dissociative electron capture by SnO to give Sn + O⁻ in the gas phase by r²SCAN-D4//ωB97X-D3(BJ) (remark: not checked against measurements; an atom's spin-orbit lowering may be too small) => thermodynamic threshold (T = 0 K) 3.95 eV
Si dangling bond (backed by two Si and one O) with added F near the interface of HfO2/SiO2 on Si(001), interface 1 (SiO$_2$ on the upper Si(001) face), 0.6 Å into the Si by r2SCAN (remark: one site in one model; shallow levels aren't counted; a lower structure may be missing) => charge state stable for all Fermi levels in the Si band gap 0.00 e
gaseous TiF4(thf), name: tetrafluoro(tetrahydrofuran)titanium by binary-encounter-Bethe (BEB) theory on Hartree-Fock orbitals with an ωB97M-V threshold (remark: not checked against measurements; Hartree-Fock's electronic state may differ from DFT's) => peak electron-impact total ionization cross section (TICS) 16.5 Å², energy of the electron-impact ionisation cross-section maximum 100 eV
gas-phase ion-pair formation e⁻ + MoO2Cl(OMe) → MoO2Cl⁻ + OCH3⁺ (rearranged) + e⁻ by ωB97M-V//ωB97X-D3(BJ) (remark: not checked against measurements; a ground state's spin is unsure) => thermodynamic threshold (T = 0 K) 8.65 eV
amorphous InGaZnO4 of low density (5.53 g/cm³), Zn atom (bonded to 3 O; 2.61 Å from the defect) at interstitial H (charge -1; as a hydroxyl; nearest metals Zn at 2.6 Å, In at 2.8 Å, Ga at 2.9 Å, Ga at 2.9 Å and In at 3.1 Å) by r2SCAN (remark: such values missed their lab check; a learned potential made the glass; it may ionize in a larger cell; metals trap two of the electrons, and in HSE06 such forms are almost never as stable as charge +1) => ⁶⁷Zn NQCC (C_Q) 24.3 MHz, quadrupolar asymmetry parameter η$_Q$ 0.59
gas-phase dissociation c-C2H4O⁻ (rearranged) → C2H3O (SMILES [CH]1CO1) + H⁻, parent molecule: ethylene oxide by ωB97M-V//ωB97X-D3(BJ) (remark: not checked against measurements; the ion is at best metastable) => reaction energy for dissociation at 0 K 2.87 eV
CHNH$_2$* dissociation to CHNH* + H* on the IrAl(110) surface exposing both Al and Ir by rev-vdW-DF2 => breaking N-H bond distance at the TS 1.32 angstrom, magnitude of the imaginary vibrational wavenumber at the saddle point, slab kept rigid 1367 cm^-1, q$_{Bader}$(ads) at the TS -0.32 e, change in forward activation energy on including zero-point energy -0.20 eV
diffusion of the Si self-interstitial along the coincidence interface of Si-terminated CoSi2(111) with N-terminated WC-type TaN(0001), 7:12 surface unit cells, twist angle 10.9°, in-plane strain in TaN of -2.2% and -2.2% by PBEsol (remark: the same calculation in r2SCAN missed its lab check; an idealized interface; a path might leave an antisite behind; a lower structure may exist; the clean interface may be only metastable) => migration barrier E$_m$, [$\bar{1}$01] direction 2.08 eV, migration barrier E$_m$, [1$\bar{2}$1] direction 2.08 eV